formula & case & method & remark & minimum log10 ratio of the uptake rate on Cu(111) to that on SiOCH at 150 °C & minimum log10 ratio of the uptake rate on Cu(111) to that on SiOCH at 250 °C & minimum log10 ratio of the uptake rate on Cu(111) to that on SiOCH at 350 °C & upper limit of log10(R_Cu(111)/R_SiOCH) for uptake at 150 °C & upper limit of log10(R_Cu(111)/R_SiOCH) for uptake at 250 °C & upper limit of log10(R_Cu(111)/R_SiOCH) for uptake at 350 °C \\
\hline
Cu(111) (bare) versus SiOCH, represented by methylated amorphous SiO2 with 2.8 Si–CH3 and 1.4 OH per nm² & initial uptake of bis(ethylcyclopentadienyl)ruthenium after the inhibitor 2,2,6,6-tetramethyl-3,5-heptanedione (enol) (100 Pa; a layer with a one-molecule gap in each cell wherever it stays), 10 Pa precursor partial pressure & transition-state theory on rev-vdW-DF2//r2SCAN+rVV10 (no better than guessing on published processes) & this method missed its lab check on sticking probabilities; first steps on ideal surfaces, not a film's selectivity; one patch of a glass that a learned potential made; the limits are for a further step that takes 1 s or no time; the slab may have a lower form; this approach missed its lab check on selectivity; uptake on Cu(111) may be too high; uptake on SiOCH may be too high & 12.1 & 11.2 & 8.9 & 17.2 & 13.0 & 10.4 \\